Simulation summary

formula & symmetry & method & result \\
\hline
orthorhombic Sb$_3$Zr$_5$ & No. 62 & r2SCAN & elastic tensor component C$_{11}$ 182 GPa; elastic tensor component C$_{12}$ 90.1 GPa; elastic tensor component C$_{13}$ 66.9 GPa; elastic tensor component C$_{22}$ 172 GPa; elastic tensor component C$_{23}$ 94.2 GPa; elastic tensor component C$_{33}$ 170 GPa \\
monoclinic Au$_8$CaIn$_2$ & No. 12 & r2SCAN & elastic tensor component C$_{11}$ 92.0 GPa; elastic tensor component C$_{12}$ 105 GPa; elastic tensor component C$_{13}$ 85.9 GPa; elastic tensor component C$_{22}$ 121 GPa; elastic tensor component C$_{23}$ 103 GPa; elastic tensor component C$_{33}$ 132 GPa \\
tetragonal AsPt$_4$Si$_2$Sr$_2$ & No. 119 & r2SCAN & elastic tensor component C$_{11}$ 168 GPa; elastic tensor component C$_{12}$ 68.5 GPa; elastic tensor component C$_{13}$ 92.2 GPa; elastic tensor component C$_{33}$ 191 GPa; elastic tensor component C$_{44}$ 57.5 GPa; elastic tensor component C$_{66}$ 23.4 GPa \\
orthorhombic CrGe$_6$Ti$_2$ & No. 21 & r2SCAN & elastic tensor component C$_{11}$ 226 GPa; elastic tensor component C$_{12}$ 36.7 GPa; elastic tensor component C$_{13}$ 42.7 GPa; elastic tensor component C$_{22}$ 221 GPa; elastic tensor component C$_{23}$ 46.3 GPa; elastic tensor component C$_{33}$ 280 GPa \\
orthorhombic AgBaMg$_2$ & No. 63 & r2SCAN & elastic tensor component C$_{44}$ 13.4 GPa; elastic tensor component C$_{55}$ 26.8 GPa; elastic tensor component C$_{66}$ 18.6 GPa \\
orthorhombic AsF$_7$Zn & No. 74 & r2SCAN & elastic tensor component C$_{44}$ 17.8 GPa; elastic tensor component C$_{55}$ 13.3 GPa; elastic tensor component C$_{66}$ 20.3 GPa \\
CuNi(SO4)2 & P21/c & r2SCAN+U & elastic tensor component C$_{11}$ 119 GPa; elastic tensor component C$_{12}$ 69.9 GPa; elastic tensor component C$_{13}$ 42.1 GPa; elastic tensor component C$_{22}$ 182 GPa; elastic tensor component C$_{23}$ 58.6 GPa; elastic tensor component C$_{33}$ 117 GPa \\
tetragonal As$_2$BaFeMn & No. 119 & r2SCAN & elastic tensor component C$_{11}$ 104 GPa; elastic tensor component C$_{12}$ 23.2 GPa; elastic tensor component C$_{13}$ 36.2 GPa; elastic tensor component C$_{33}$ 84.9 GPa; elastic tensor component C$_{44}$ 29.4 GPa; elastic tensor component C$_{66}$ 35.3 GPa \\